First-principles data

Formula; System; Method; Remark; Principal value of A(⁶⁹Ga) closest to zero [MHz]; Gallium-69 hyperfine parameter along the principal axis of second-strongest coupling [MHz]; Gallium-69 hyperfine parameter along the principal axis of strongest coupling [MHz]
GaN; lithium substitutional on gallium neighboring the nitrogen vacancy (Li_Ga–V_N), charge 0, spin 1/2, about Cs symmetry, nucleus: Ga with 3 N at 1.89 to 1.90 Å, 3.47 Å from the atom with the most spin; HSE; "this charge is never the stable one; the isotropic part lacks core polarization"; 26.5; 26.8; 110
GaAs; carbon substitutional on arsenic neighboring the arsenic vacancy (C_As–V_As), charge -1, spin 1/2, about C1 symmetry, nucleus: Ga with 3 As at 2.48 to 2.49 Å, with the most spin; HSE; "this charge is never the stable one; the isotropic part lacks core polarization"; 1943; 1944; 2151